Relaxed structures from a DFT study of Zr at the coincidence interface of Mo(110) with N-terminated TiN(111)

They can include metastable forms and reference structures, such as a clean host or a free molecule. Learned potentials proposed many of the starting structures, and made any amorphous part.

A slab (Mo82N52Ti39Zr), relaxed in r2SCAN with the first 40 atoms held:
174
Lattice="7.2762 2.5725 0 -1.819 12.8626 0 0 0 32.88" pbc="T T F"
Ti 1.447 0.794 12.41
Ti 2.827 3.326 12.444
Ti 5.783 3.336 12.438
Ti 1.125 11.125 12.406
Ti 4.052 11.103 12.439
Ti 2.544 13.684 12.387
Ti 5.472 13.695 12.376
Ti -0.108 3.313 12.483
Ti 4.223 5.902 12.506
Ti -0.28 8.522 12.495
Ti 5.615 8.504 12.55
Ti 1.272 5.947 12.568
Ti 2.655 8.497 12.605
N 1.364 2.379 13.618
N 4.292 2.438 13.577
N 1.12 12.862 13.637
N 5.439 15.36 13.578
N 2.763 4.922 13.72
N 5.657 4.893 13.733
N -0.326 10.363 13.742
N 4.077 12.933 13.737
N -0.099 4.889 13.768
N 4.308 7.502 13.803
N 2.532 10.395 13.789
N 5.403 10.395 13.829
N 1.118 7.726 13.937
Mo 1.327 3.854 15.044
Mo 4.039 3.883 15.068
Mo 5.771 6.43 15.09
Mo 2.882 6.502 15.072
Mo 1.113 11.383 15.127
Mo 5.624 13.909 15.115
Mo 2.06 1.147 15.241
Mo 6.667 3.719 15.226
Mo -0.511 8.806 15.199
Mo 3.935 11.397 15.161
Mo 2.918 13.994 15.183
Mo 0.17 6.25 15.302
Mo 4.79 8.903 15.285
Mo 2.164 9.014 15.379
Zr 2.565 13.645 5.275
N 4.34 2.391 6.412
N 1.192 12.824 6.421
N 3.951 12.838 6.422
N 1.41 2.495 6.549
N 2.785 5.076 6.54
N 5.701 5.07 6.513
N -0.305 10.217 6.52
N 5.439 15.337 6.541
N -0.169 5.08 6.56
N 1.238 7.638 6.571
N 4.172 7.647 6.57
N 2.643 10.229 6.594
N 5.574 10.224 6.559
Ti -0.105 1.651 7.318
Ti 4.238 4.229 7.328
Ti -0.36 11.908 7.329
Ti 5.531 11.901 7.342
Ti 1.298 4.232 7.355
Ti -0.226 6.776 7.394
Ti 2.713 6.783 7.391
Ti 5.644 6.784 7.369
Ti 1.165 9.32 7.379
Ti 4.125 9.327 7.402
Ti 2.765 1.701 7.537
Ti 2.595 11.803 7.557
Ti 4.068 14.545 7.584
N 1.449 0.779 8.787
N -0.116 3.361 8.843
N 2.843 3.361 8.8
N 5.77 3.368 8.779
N 4.221 5.917 8.848
N -0.257 8.501 8.844
N 1.148 11.073 8.815
N 4.091 11.078 8.834
N 2.568 13.65 8.841
N 5.504 13.638 8.776
N 1.284 5.922 8.873
N 2.686 8.487 8.888
N 5.616 8.499 8.879
Ti 1.363 2.495 9.999
Ti 4.333 2.482 10.024
Ti 2.753 5.033 10.009
Ti 5.708 5.04 9.983
Ti -0.306 10.217 9.993
Ti -1.794 12.813 10.001
Ti 1.131 12.79 10.017
Ti 4.041 12.784 10.028
Ti -0.179 5.067 10.069
Ti 1.24 7.623 10.099
Ti 4.167 7.623 10.089
Ti 2.644 10.169 10.07
Ti 5.576 10.204 10.06
N -0.072 1.645 11.219
N 2.871 1.648 11.194
N 4.27 4.212 11.232
N -0.337 11.931 11.194
N 2.596 11.931 11.224
N 5.536 11.93 11.248
N 4.009 14.515 11.19
N 1.323 4.209 11.277
N -0.219 6.777 11.326
N 2.722 6.769 11.328
N 5.666 6.769 11.294
N 4.12 9.34 11.332
N 1.188 9.351 11.299
Mo 2.979 2.509 17.338
Mo 5.729 2.49 17.34
Mo 0.257 2.513 17.374
Mo 2.101 5.077 17.384
Mo 4.805 5.097 17.38
Mo -0.623 12.753 17.379
Mo 2.093 12.762 17.41
Mo 4.814 12.763 17.421
Mo -0.648 5.054 17.474
Mo 1.175 7.628 17.499
Mo 3.907 7.622 17.481
Mo 0.253 10.209 17.453
Mo 2.996 10.232 17.521
Mo 5.717 10.22 17.491
Mo 2.083 1.208 19.619
Mo 1.198 3.769 19.638
Mo 3.924 3.772 19.623
Mo 6.64 3.781 19.612
Mo -1.577 11.507 19.649
Mo 2.978 14.069 19.643
Mo 0.272 6.339 19.673
Mo 2.999 6.348 19.668
Mo 5.734 6.341 19.652
Mo -0.66 8.924 19.683
Mo 2.074 8.93 19.701
Mo 4.81 8.925 19.699
Mo 1.148 11.505 19.67
Mo 3.883 11.507 19.68
Mo 0.27 2.483 21.855
Mo 2.992 2.491 21.872
Mo 5.709 2.488 21.885
Mo -0.634 5.067 21.873
Mo 2.096 5.057 21.868
Mo 4.82 5.059 21.861
Mo 3.91 7.639 21.889
Mo 1.185 7.651 21.904
Mo 0.261 10.233 21.901
Mo 2.988 10.221 21.909
Mo 5.725 10.215 21.892
Mo -0.659 12.794 21.875
Mo 2.07 12.799 21.888
Mo 4.796 12.786 21.894
Mo 2.095 1.197 24.122
Mo 1.17 3.773 24.096
Mo 3.896 3.78 24.12
Mo 6.611 3.778 24.108
Mo 0.287 6.356 24.12
Mo 3.004 6.351 24.123
Mo 5.736 6.356 24.097
Mo -0.642 8.939 24.125
Mo 4.798 8.943 24.135
Mo -1.569 11.493 24.118
Mo 1.176 11.494 24.133
Mo 3.884 11.513 24.132
Mo 2.977 14.061 24.139
Mo 2.092 8.94 24.154
Mo 0.269 2.511 26.233
Mo 5.77 2.529 26.2
Mo 2.989 2.579 26.208
Mo 2.092 5.03 26.242
Mo -0.638 5.057 26.236
Mo 4.819 5.112 26.241
Mo 1.131 7.612 26.203
Mo 3.918 7.561 26.214
Mo 0.147 10.231 26.189
Mo 5.77 10.173 26.202
Mo -0.704 12.831 26.199
Mo 4.912 12.773 26.189

A slab (Mo82N52Ti39Zr), relaxed in r2SCAN with the first 40 atoms held:
174
Lattice="7.2762 2.5725 0 -1.819 12.8626 0 0 0 32.88" pbc="T T F"
Ti 1.447 0.794 12.41
Ti 2.827 3.326 12.444
Ti 5.783 3.336 12.438
Ti 1.125 11.125 12.406
Ti 4.052 11.103 12.439
Ti 2.544 13.684 12.387
Ti 5.472 13.695 12.376
Ti -0.108 3.313 12.483
Ti 4.223 5.902 12.506
Ti -0.28 8.522 12.495
Ti 5.615 8.504 12.55
Ti 1.272 5.947 12.568
Ti 2.655 8.497 12.605
N 1.364 2.379 13.618
N 4.292 2.438 13.577
N 1.12 12.862 13.637
N 5.439 15.36 13.578
N 2.763 4.922 13.72
N 5.657 4.893 13.733
N -0.326 10.363 13.742
N 4.077 12.933 13.737
N -0.099 4.889 13.768
N 4.308 7.502 13.803
N 2.532 10.395 13.789
N 5.403 10.395 13.829
N 1.118 7.726 13.937
Mo 1.327 3.854 15.044
Mo 4.039 3.883 15.068
Mo 5.771 6.43 15.09
Mo 2.882 6.502 15.072
Mo 1.113 11.383 15.127
Mo 5.624 13.909 15.115
Mo 2.06 1.147 15.241
Mo 6.667 3.719 15.226
Mo -0.511 8.806 15.199
Mo 3.935 11.397 15.161
Mo 2.918 13.994 15.183
Mo 0.17 6.25 15.302
Mo 4.79 8.903 15.285
Mo 2.164 9.014 15.379
N 1.363 2.516 6.519
N 4.303 2.508 6.507
N 5.698 5.094 6.538
N -0.303 10.194 6.533
N 1.09 12.778 6.503
N 4.032 12.771 6.515
N 5.425 15.36 6.5
N -0.176 5.085 6.577
N 2.76 5.092 6.558
N 1.231 7.635 6.587
N 4.164 7.645 6.587
N 2.636 10.193 6.555
N 5.572 10.198 6.574
Ti -0.105 1.63 7.283
Ti 2.834 1.625 7.273
Ti 1.299 4.21 7.331
Ti 4.235 4.208 7.304
Ti -0.384 11.911 7.28
Ti 2.557 11.912 7.297
Ti 5.498 11.915 7.321
Ti 3.953 14.485 7.273
Ti -0.235 6.782 7.385
Ti 2.702 6.784 7.379
Ti 5.639 6.787 7.36
Ti 1.163 9.346 7.35
Ti 4.104 9.35 7.372
N 1.431 0.797 8.807
N 2.82 3.378 8.849
N 5.766 3.375 8.823
N 1.159 11.055 8.845
N 2.554 13.647 8.806
N 5.497 13.635 8.82
N -0.118 3.372 8.877
N 1.287 5.933 8.917
N 4.218 5.938 8.901
N -0.246 8.485 8.899
N 2.691 8.492 8.92
N 5.624 8.498 8.921
N 4.093 11.053 8.873
Ti 1.372 2.464 9.945
Ti 5.439 15.339 9.949
Ti 4.321 2.474 9.951
Ti 5.705 5.048 9.968
Ti 2.761 5.056 10.002
Ti -0.304 10.201 9.984
Ti 2.642 10.196 10.017
Ti 5.59 10.205 10.049
Ti 1.106 12.769 9.954
Ti 4.034 12.773 9.965
Ti -0.167 5.067 10.06
Ti 1.248 7.635 10.095
Ti 4.176 7.643 10.088
N -0.066 1.633 11.197
N 2.874 1.641 11.173
N 4.272 4.204 11.227
N -0.345 11.934 11.176
N 2.589 11.936 11.207
N 5.526 11.936 11.243
N 3.993 14.505 11.169
N 1.328 4.203 11.272
N -0.211 6.778 11.333
N 2.728 6.773 11.337
N 5.67 6.769 11.3
N 1.194 9.359 11.295
N 4.12 9.353 11.33
Mo 2.982 2.503 17.34
Mo 5.728 2.485 17.344
Mo 0.26 2.509 17.371
Mo 2.1 5.071 17.384
Mo 4.809 5.083 17.387
Mo 0.251 10.207 17.45
Mo -0.624 12.754 17.383
Mo 2.094 12.763 17.411
Mo 4.814 12.761 17.419
Mo -0.646 5.043 17.465
Mo 1.175 7.622 17.491
Mo 3.908 7.616 17.48
Mo 2.996 10.232 17.521
Mo 5.718 10.213 17.488
Mo 2.078 1.205 19.631
Mo 1.2 3.76 19.64
Mo 3.917 3.767 19.622
Mo 6.635 3.764 19.629
Mo 0.273 6.332 19.672
Mo 3.005 6.334 19.656
Mo 5.737 6.329 19.651
Mo -0.663 8.919 19.68
Mo 2.076 8.918 19.69
Mo 4.815 8.91 19.689
Mo -1.579 11.493 19.656
Mo 1.148 11.502 19.673
Mo 3.884 11.498 19.677
Mo 2.975 14.065 19.653
Mo 0.257 2.485 21.854
Mo 2.995 2.466 21.91
Mo 5.709 2.48 21.89
Mo 2.078 5.044 21.871
Mo 4.809 5.049 21.855
Mo -0.645 5.051 21.878
Mo 1.182 7.62 21.885
Mo 3.906 7.621 21.885
Mo 0.263 10.204 21.878
Mo 2.993 10.201 21.879
Mo 5.732 10.204 21.888
Mo -0.656 12.781 21.866
Mo 2.078 12.794 21.893
Mo 4.796 12.799 21.919
Mo 6.622 3.778 24.039
Mo 2.008 1.198 24.122
Mo 1.157 3.786 24.095
Mo 3.872 3.812 24.118
Mo 0.265 6.337 24.128
Mo 2.996 6.338 24.124
Mo 5.729 6.336 24.136
Mo -0.636 8.89 24.103
Mo 2.073 8.912 24.144
Mo 4.808 8.906 24.129
Mo 3.923 11.442 24.128
Mo -1.488 11.495 24.142
Mo 1.169 11.48 24.051
Zr 2.99 14.061 24.51
Mo 4.874 4.993 26.188
Mo 3.903 7.62 26.244
Mo 2.922 10.251 26.193
Mo 0.29 2.446 26.265
Mo 2.864 2.666 26.283
Mo -0.666 5.044 26.253
Mo 2.079 5.066 26.276
Mo 1.194 7.625 26.252
Mo 0.222 10.222 26.27
Mo 5.721 10.176 26.278
Mo 4.927 12.566 26.299
Mo 0.544 12.758 26.443
Mo 5.407 15.347 26.448

A slab (Mo82N52Ti39Zr), relaxed in r2SCAN with the first 40 atoms held:
174
Lattice="7.2762 2.5725 0 -1.819 12.8626 0 0 0 32.88" pbc="T T F"
Ti 1.447 0.794 12.41
Ti 2.827 3.326 12.444
Ti 5.783 3.336 12.438
Ti 1.125 11.125 12.406
Ti 4.052 11.103 12.439
Ti 2.544 13.684 12.387
Ti 5.472 13.695 12.376
Ti -0.108 3.313 12.483
Ti 4.223 5.902 12.506
Ti -0.28 8.522 12.495
Ti 5.615 8.504 12.55
Ti 1.272 5.947 12.568
Ti 2.655 8.497 12.605
N 1.364 2.379 13.618
N 4.292 2.438 13.577
N 1.12 12.862 13.637
N 5.439 15.36 13.578
N 2.763 4.922 13.72
N 5.657 4.893 13.733
N -0.326 10.363 13.742
N 4.077 12.933 13.737
N -0.099 4.889 13.768
N 4.308 7.502 13.803
N 2.532 10.395 13.789
N 5.403 10.395 13.829
N 1.118 7.726 13.937
Mo 1.327 3.854 15.044
Mo 4.039 3.883 15.068
Mo 5.771 6.43 15.09
Mo 2.882 6.502 15.072
Mo 1.113 11.383 15.127
Mo 5.624 13.909 15.115
Mo 2.06 1.147 15.241
Mo 6.667 3.719 15.226
Mo -0.511 8.806 15.199
Mo 3.935 11.397 15.161
Mo 2.918 13.994 15.183
Mo 0.17 6.25 15.302
Mo 4.79 8.903 15.285
Mo 2.164 9.014 15.379
N 1.363 2.516 6.519
N 4.303 2.508 6.506
N 5.698 5.094 6.538
N -0.303 10.194 6.532
N 1.09 12.778 6.503
N 4.032 12.771 6.515
N 5.425 15.36 6.5
N -0.176 5.085 6.577
N 2.76 5.092 6.558
N 1.23 7.635 6.587
N 4.164 7.645 6.587
N 2.635 10.193 6.555
N 5.572 10.198 6.574
Ti -0.105 1.63 7.283
Ti 2.834 1.625 7.273
Ti 1.299 4.21 7.331
Ti 4.235 4.208 7.303
Ti -0.384 11.911 7.28
Ti 2.557 11.912 7.297
Ti 5.498 11.915 7.321
Ti 3.952 14.485 7.273
Ti -0.235 6.782 7.384
Ti 2.702 6.784 7.379
Ti 5.639 6.787 7.36
Ti 1.163 9.346 7.35
Ti 4.104 9.349 7.372
N 1.431 0.797 8.807
N 2.819 3.378 8.849
N 5.766 3.375 8.822
N 1.159 11.055 8.845
N 2.554 13.647 8.806
N 5.497 13.635 8.82
N -0.118 3.372 8.877
N 1.287 5.933 8.917
N 4.218 5.938 8.901
N -0.246 8.485 8.899
N 2.691 8.491 8.92
N 5.625 8.498 8.921
N 4.093 11.053 8.873
Ti 1.372 2.464 9.946
Ti 5.439 15.339 9.949
Ti 4.321 2.474 9.951
Ti 5.705 5.048 9.968
Ti 2.76 5.055 10.002
Ti -0.303 10.201 9.984
Ti 2.642 10.196 10.017
Ti 5.591 10.205 10.05
Ti 1.105 12.768 9.954
Ti 4.034 12.773 9.964
Ti -0.167 5.066 10.059
Ti 1.248 7.634 10.095
Ti 4.177 7.643 10.089
N -0.066 1.633 11.197
N 2.874 1.64 11.173
N 4.272 4.204 11.226
N -0.345 11.934 11.176
N 2.589 11.936 11.207
N 5.526 11.935 11.243
N 3.993 14.505 11.169
N 1.328 4.204 11.272
N -0.211 6.778 11.333
N 2.728 6.773 11.337
N 5.67 6.769 11.3
N 1.194 9.359 11.295
N 4.12 9.353 11.33
Mo 2.982 2.506 17.341
Mo 5.729 2.486 17.34
Mo 0.258 2.507 17.375
Mo 2.098 5.071 17.385
Mo 4.807 5.089 17.38
Mo -0.624 12.752 17.378
Mo 2.09 12.761 17.407
Mo 4.811 12.759 17.419
Mo -0.647 5.045 17.469
Mo 1.175 7.623 17.493
Mo 3.908 7.617 17.482
Mo 0.249 10.206 17.452
Mo 2.994 10.229 17.519
Mo 5.718 10.213 17.486
Mo 2.078 1.201 19.628
Mo 1.2 3.761 19.639
Mo 3.921 3.764 19.621
Mo 6.641 3.77 19.615
Mo 2.975 14.064 19.648
Mo 0.269 6.333 19.676
Mo 3.003 6.333 19.66
Mo 5.737 6.328 19.651
Mo -0.666 8.918 19.679
Mo 2.072 8.92 19.694
Mo 4.812 8.91 19.693
Mo -1.582 11.496 19.661
Mo 1.142 11.5 19.669
Mo 3.879 11.495 19.672
Mo 0.261 2.471 21.87
Mo 2.98 2.475 21.884
Mo 5.71 2.48 21.892
Mo -0.638 5.046 21.874
Mo 2.088 5.044 21.87
Mo 4.819 5.04 21.867
Mo 1.175 7.627 21.884
Mo 3.905 7.622 21.877
Mo 0.258 10.213 21.897
Mo 2.987 10.211 21.892
Mo 5.714 10.21 21.898
Mo -0.663 12.779 21.885
Mo 2.073 12.786 21.879
Mo 4.805 12.789 21.901
Mo 2.092 1.187 24.128
Mo 6.657 3.749 24.123
Mo 1.162 3.764 24.109
Mo 3.901 3.775 24.106
Mo 0.261 6.334 24.119
Mo 2.989 6.338 24.112
Mo 5.72 6.335 24.104
Mo -0.654 8.898 24.116
Mo 2.087 8.911 24.114
Mo 4.818 8.902 24.117
Mo 1.131 11.492 24.11
Mo 2.985 14.071 24.127
Mo -1.555 11.497 24.151
Mo 3.869 11.515 24.166
Mo 5.669 2.427 26.203
Mo 0.257 2.538 26.218
Mo 3.006 2.611 26.203
Mo -0.613 5.028 26.248
Mo 2.101 5.082 26.234
Mo 4.868 5.076 26.227
Mo 3.902 7.608 26.236
Mo 0.26 10.086 26.203
Mo 2.988 10.139 26.248
Mo 5.689 10.167 26.248
Mo 4.829 12.741 26.226
Mo 1.135 7.633 26.251
Zr 1.93 12.794 26.529

A slab (Mo83N52Ti39Zr), relaxed in r2SCAN with the first 40 atoms held:
175
Lattice="7.2762 2.5725 0 -1.819 12.8626 0 0 0 32.88" pbc="T T F"
Ti 1.447 0.794 12.41
Ti 2.827 3.326 12.444
Ti 5.783 3.336 12.438
Ti 1.125 11.125 12.406
Ti 4.052 11.103 12.439
Ti 2.544 13.684 12.387
Ti 5.472 13.695 12.376
Ti -0.108 3.313 12.483
Ti 4.223 5.902 12.506
Ti -0.28 8.522 12.495
Ti 5.615 8.504 12.55
Ti 1.272 5.947 12.568
Ti 2.655 8.497 12.605
N 1.364 2.379 13.618
N 4.292 2.438 13.577
N 1.12 12.862 13.637
N 5.439 15.36 13.578
N 2.763 4.922 13.72
N 5.657 4.893 13.733
N -0.326 10.363 13.742
N 4.077 12.933 13.737
N -0.099 4.889 13.768
N 4.308 7.502 13.803
N 2.532 10.395 13.789
N 5.403 10.395 13.829
N 1.118 7.726 13.937
Mo 1.327 3.854 15.044
Mo 4.039 3.883 15.068
Mo 5.771 6.43 15.09
Mo 2.882 6.502 15.072
Mo 1.113 11.383 15.127
Mo 5.624 13.909 15.115
Mo 2.06 1.147 15.241
Mo 6.667 3.719 15.226
Mo -0.511 8.806 15.199
Mo 3.935 11.397 15.161
Mo 2.918 13.994 15.183
Mo 0.17 6.25 15.302
Mo 4.79 8.903 15.285
Mo 2.164 9.014 15.379
Zr -0.123 3.415 5.308
N 1.276 2.588 6.425
N 4.296 2.537 6.492
N -0.156 4.986 6.484
N 5.79 5.145 6.45
N -0.298 10.202 6.521
N 2.641 10.197 6.541
N 1.09 12.813 6.492
N 4.038 12.781 6.502
N 5.432 15.402 6.543
N 2.764 5.073 6.598
N 1.228 7.62 6.566
N 4.207 7.628 6.617
N 5.591 10.189 6.559
Ti 2.859 1.618 7.303
Ti 4.25 4.201 7.348
Ti -0.366 11.899 7.316
Ti 2.562 11.916 7.311
Ti 5.504 11.922 7.338
Ti 3.951 14.468 7.305
Ti -0.235 6.817 7.411
Ti 2.696 6.813 7.413
Ti 1.164 9.355 7.364
Ti 4.098 9.378 7.395
Ti -0.074 1.528 7.537
Ti 1.404 4.279 7.625
Ti 5.563 6.857 7.614
N 1.436 0.815 8.77
N 2.834 3.373 8.798
N 5.756 3.388 8.788
N -0.248 8.473 8.848
N 1.148 11.061 8.809
N 4.087 11.051 8.837
N 5.491 13.635 8.794
N 2.545 13.66 8.757
N -0.104 3.378 8.905
N 1.286 5.934 8.869
N 4.237 5.934 8.876
N 2.69 8.488 8.888
N 5.642 8.493 8.879
Ti 1.381 2.494 10.029
Ti 4.321 2.516 9.964
Ti -0.313 10.19 9.995
Ti 2.629 10.198 10.033
Ti 1.095 12.784 9.957
Ti 4.026 12.773 9.969
Ti 5.447 15.334 9.992
Ti -0.158 5.064 10.127
Ti 2.801 5.094 10.073
Ti 5.729 5.074 10.054
Ti 1.245 7.618 10.096
Ti 4.165 7.657 10.127
Ti 5.581 10.191 10.064
N -0.059 1.628 11.215
N 2.886 1.637 11.181
N 4.278 4.202 11.247
N -0.342 11.925 11.179
N 2.584 11.936 11.201
N 5.519 11.932 11.236
N 3.99 14.499 11.173
N 1.339 4.215 11.293
N -0.213 6.789 11.34
N 5.668 6.781 11.32
N 1.19 9.354 11.29
N 4.111 9.36 11.337
N 2.725 6.791 11.356
Mo 2.979 2.502 17.337
Mo 5.726 2.484 17.34
Mo 0.255 2.507 17.374
Mo 2.096 5.07 17.389
Mo 4.804 5.088 17.384
Mo -0.625 12.752 17.373
Mo 2.093 12.759 17.407
Mo 4.813 12.759 17.418
Mo -0.649 5.044 17.469
Mo 1.174 7.619 17.496
Mo 3.905 7.615 17.485
Mo 0.253 10.204 17.454
Mo 2.998 10.225 17.521
Mo 5.717 10.212 17.494
Mo 2.079 1.2 19.626
Mo 1.196 3.765 19.638
Mo 3.918 3.768 19.626
Mo 6.638 3.771 19.619
Mo 2.973 14.064 19.646
Mo 0.271 6.33 19.682
Mo 3.004 6.334 19.664
Mo 5.735 6.329 19.655
Mo -0.663 8.91 19.678
Mo 2.075 8.914 19.695
Mo 4.813 8.904 19.698
Mo -1.583 11.495 19.653
Mo 1.142 11.493 19.663
Mo 3.878 11.496 19.68
Mo 0.254 2.475 21.862
Mo 2.977 2.479 21.877
Mo 5.703 2.473 21.883
Mo -0.643 5.046 21.891
Mo 2.086 5.037 21.888
Mo 4.808 5.046 21.866
Mo 1.175 7.62 21.896
Mo 3.903 7.619 21.898
Mo 0.261 10.209 21.884
Mo 2.989 10.199 21.889
Mo 5.717 10.207 21.903
Mo -0.658 12.778 21.865
Mo 2.08 12.795 21.882
Mo 4.81 12.782 21.887
Mo 2.099 1.177 24.101
Mo 1.185 3.766 24.11
Mo 3.931 3.751 24.127
Mo 6.634 3.779 24.051
Mo 0.261 6.334 24.139
Mo 2.996 6.335 24.14
Mo 5.737 6.334 24.15
Mo -0.669 8.905 24.117
Mo 4.801 8.904 24.144
Mo -1.584 11.515 24.123
Mo 1.152 11.475 24.061
Mo 3.859 11.5 24.134
Mo 2.987 14.058 24.147
Mo 2.058 8.909 24.156
Mo 0.347 2.419 26.23
Mo 3.057 2.557 26.187
Mo 2.104 5.05 26.235
Mo 4.869 5.039 26.211
Mo 0.158 10.239 26.238
Mo 2.92 10.204 26.215
Mo 5.686 10.187 26.237
Mo 4.732 12.668 26.203
Mo -0.641 5.036 26.26
Mo 1.162 7.628 26.259
Mo 3.9 7.618 26.258
Mo 0.583 12.739 26.4
Mo 5.348 15.362 26.408

A slab (Mo82N52Ti39Zr), relaxed in r2SCAN with the first 40 atoms held:
174
Lattice="7.2762 2.5725 0 -1.819 12.8626 0 0 0 32.88" pbc="T T F"
Ti 1.447 0.794 12.41
Ti 2.827 3.326 12.444
Ti 5.783 3.336 12.438
Ti 1.125 11.125 12.406
Ti 4.052 11.103 12.439
Ti 2.544 13.684 12.387
Ti 5.472 13.695 12.376
Ti -0.108 3.313 12.483
Ti 4.223 5.902 12.506
Ti -0.28 8.522 12.495
Ti 5.615 8.504 12.55
Ti 1.272 5.947 12.568
Ti 2.655 8.497 12.605
N 1.364 2.379 13.618
N 4.292 2.438 13.577
N 1.12 12.862 13.637
N 5.439 15.36 13.578
N 2.763 4.922 13.72
N 5.657 4.893 13.733
N -0.326 10.363 13.742
N 4.077 12.933 13.737
N -0.099 4.889 13.768
N 4.308 7.502 13.803
N 2.532 10.395 13.789
N 5.403 10.395 13.829
N 1.118 7.726 13.937
Mo 1.327 3.854 15.044
Mo 4.039 3.883 15.068
Mo 5.771 6.43 15.09
Mo 2.882 6.502 15.072
Mo 1.113 11.383 15.127
Mo 5.624 13.909 15.115
Mo 2.06 1.147 15.241
Mo 6.667 3.719 15.226
Mo -0.511 8.806 15.199
Mo 3.935 11.397 15.161
Mo 2.918 13.994 15.183
Mo 0.17 6.25 15.302
Mo 4.79 8.903 15.285
Mo 2.164 9.014 15.379
N 1.363 2.516 6.519
N 4.303 2.508 6.506
N 5.698 5.094 6.538
N -0.303 10.194 6.532
N 1.09 12.778 6.503
N 4.032 12.771 6.515
N 5.425 15.36 6.5
N -0.176 5.085 6.577
N 2.76 5.092 6.558
N 1.231 7.635 6.587
N 4.165 7.645 6.587
N 2.636 10.193 6.555
N 5.572 10.198 6.574
Ti -0.105 1.63 7.283
Ti 2.834 1.625 7.273
Ti 1.299 4.21 7.331
Ti 4.235 4.208 7.304
Ti -0.384 11.911 7.28
Ti 2.557 11.912 7.297
Ti 5.498 11.915 7.321
Ti 3.952 14.485 7.273
Ti -0.235 6.782 7.384
Ti 2.702 6.784 7.379
Ti 5.639 6.787 7.359
Ti 1.163 9.346 7.35
Ti 4.104 9.349 7.372
N 1.432 0.797 8.807
N 2.82 3.378 8.849
N 5.766 3.375 8.823
N 1.159 11.055 8.845
N 2.554 13.647 8.806
N 5.497 13.635 8.82
N -0.118 3.372 8.877
N 1.287 5.933 8.917
N 4.218 5.938 8.901
N -0.246 8.485 8.899
N 2.691 8.491 8.92
N 5.625 8.498 8.921
N 4.093 11.053 8.874
Ti 1.372 2.464 9.946
Ti 5.439 15.339 9.949
Ti 4.321 2.474 9.951
Ti 5.705 5.048 9.968
Ti 2.761 5.055 10.002
Ti -0.303 10.201 9.984
Ti 2.642 10.196 10.018
Ti 5.591 10.205 10.05
Ti 1.106 12.768 9.954
Ti 4.034 12.773 9.964
Ti -0.167 5.066 10.06
Ti 1.248 7.634 10.095
Ti 4.176 7.643 10.088
N -0.066 1.634 11.197
N 2.874 1.64 11.173
N 4.272 4.203 11.226
N -0.345 11.934 11.176
N 2.589 11.936 11.207
N 5.525 11.935 11.243
N 3.994 14.505 11.169
N 1.329 4.203 11.273
N -0.211 6.778 11.333
N 2.729 6.773 11.337
N 5.67 6.769 11.3
N 1.194 9.359 11.295
N 4.12 9.353 11.33
Mo 2.981 2.51 17.343
Mo 5.731 2.491 17.339
Mo 0.261 2.514 17.373
Mo 2.103 5.075 17.384
Mo 4.809 5.098 17.383
Mo 0.252 10.209 17.45
Mo -0.622 12.755 17.377
Mo 2.095 12.763 17.407
Mo 4.815 12.763 17.419
Mo -0.645 5.052 17.472
Mo 1.179 7.626 17.496
Mo 3.91 7.622 17.48
Mo 2.998 10.231 17.518
Mo 5.719 10.217 17.489
Mo 2.088 1.212 19.616
Mo 1.199 3.773 19.644
Mo 3.926 3.774 19.624
Mo 6.645 3.781 19.613
Mo 5.739 6.338 19.649
Mo -1.574 11.508 19.648
Mo 2.979 14.072 19.642
Mo 0.277 6.337 19.675
Mo 3.007 6.347 19.672
Mo -0.654 8.923 19.68
Mo 2.077 8.927 19.698
Mo 4.816 8.921 19.702
Mo 1.152 11.506 19.669
Mo 3.889 11.506 19.677
Mo 0.277 2.486 21.862
Mo 2.997 2.496 21.877
Mo 5.716 2.491 21.884
Mo -0.63 5.07 21.893
Mo 2.103 5.059 21.874
Mo 4.828 5.061 21.869
Mo 1.187 7.646 21.904
Mo 3.916 7.638 21.89
Mo 0.263 10.232 21.895
Mo 2.991 10.218 21.896
Mo 5.731 10.214 21.892
Mo -0.654 12.796 21.876
Mo 2.076 12.802 21.879
Mo 4.806 12.791 21.885
Mo 2.118 1.202 24.12
Mo 1.177 3.776 24.109
Mo 3.912 3.781 24.125
Mo 6.635 3.783 24.109
Mo 0.282 6.34 24.124
Mo 3.003 6.348 24.125
Mo 5.737 6.356 24.113
Mo -0.647 8.924 24.11
Mo 2.076 8.925 24.129
Mo -1.544 11.52 24.103
Mo 1.188 11.501 24.131
Mo 3.888 11.532 24.105
Mo 3 14.075 24.134
Mo 4.792 8.944 24.16
Mo 0.3 2.502 26.232
Mo 5.8 2.52 26.209
Mo 3 2.574 26.218
Mo 2.106 5.037 26.246
Mo 4.846 5.096 26.241
Mo 1.202 7.657 26.245
Mo 0.133 10.193 26.217
Mo 5.752 10.193 26.241
Mo -0.672 12.797 26.21
Mo 4.881 12.788 26.203
Mo -0.617 5.068 26.255
Mo 3.919 7.582 26.257
Zr 2.918 10.322 26.536
